Calculations on trigonal selenium with DFT-PBE yield a lowest optical phonon at the zone centre (negative if imaginary) of 87.19 cm⁻¹. With PET-OMat-S (machine-learned potential), we obtain for LiMnC2O6 (R32) a lowest optical phonon at the zone centre (negative if imaginary) of -224.1 cm⁻¹. Calculations on NaAu2N (sodium gold nitride) (P4/mmm) with SevenNet-l3i5 (machine-learned potential) yield a lowest optical phonon at the zone centre (negative if imaginary) of 63.98 cm⁻¹. Calculations on zinc blende SiGe (+2.4% biaxial (110) strain at constant perpendicular cell length) with DFT (LDA) yield a lowest optical phonon at the zone centre (negative if imaginary) of 392.2 cm⁻¹. With PET-MAD-S 1.6 (machine-learned potential), we obtain for a 2D slab of SnGeO4 (uniaxial Δa/a_0 = -0.8%, with a the shortest lattice vector) a lowest optical phonon at the zone centre (negative if imaginary) of 125.8 cm⁻¹. With DFT-PBEsol, we obtain for half-Heusler TaFeSb (F-43m) a lowest optical phonon at the zone centre (negative if imaginary) of 184.1 cm⁻¹, a mean electronic relative permittivity of 20.99, a long-wavelength refractive index (mean over directions) of 4.582 and a birefringence (extraordinary less ordinary index) of 0.000. With CHGNet 0.3.0 (machine-learned potential), we obtain for Ca2HfGeO6 (P4/mmm) a lowest optical phonon at the zone centre (negative if imaginary) of -185.9 cm⁻¹. With SevenNet-l3i5+D3(BJ) (machine-learned potential), we obtain for InGa2Sb3 (indium gallium antimonide) (P6_3mc) a lowest optical phonon at the zone centre (negative if imaginary) of 19.54 cm⁻¹. Calculations on OsRuAs4 (osmium ruthenium arsenide) (P2/m) (uniaxially strained by -0.75% along [001]) with PET-MAD-S 1.6 (machine-learned potential) yield a lowest optical phonon at the zone centre (negative if imaginary) of 130.1 cm⁻¹. With MACE-MPA-0 (machine-learned potential), we obtain for RuNi3GeSi3 (R3) a lowest optical phonon at the zone centre (negative if imaginary) of 111.7 cm⁻¹. Calculations on beta-quartz silicon dioxide (at 4 GPa) with DFT-PBEsol yield a lowest optical phonon at the zone centre (negative if imaginary) of -109.3 cm⁻¹ and a mean electronic relative permittivity of 2.389. In experiments on SiO2 (phase not stated) at ambient pressure, the electronic permittivity is 2.3 (from n squared). With DFT-PBE, we obtain for YScIn2N4 (yttrium scandium indium nitride) (Pmmm) (uniaxially strained by +3% along [001]) a lowest optical phonon at the zone centre (negative if imaginary) of 83.56 cm⁻¹. Calculations on Ga2AlC2 (gallium aluminum carbide) (I4/mmm) with DFT-PBEsol yield a lowest optical phonon at the zone centre (negative if imaginary) of -64.49 cm⁻¹. Calculations on InGaAs2 (indium gallium arsenide) (P3m1) (-2% (10-10) biaxial strain) with DFT-PBE yield a lowest optical phonon at the zone centre (negative if imaginary) of 41.44 cm⁻¹. Calculations on TlHgCl3 (thallium mercury chloride) (Pm-3m) with DFT-PBE yield a lowest optical phonon at the zone centre (negative if imaginary) of -44.04 cm⁻¹. Calculations on wurtzite GaSb (P63mc) with DFT-PBE yield a lowest optical phonon at the zone centre (negative if imaginary) of 39.72 cm⁻¹.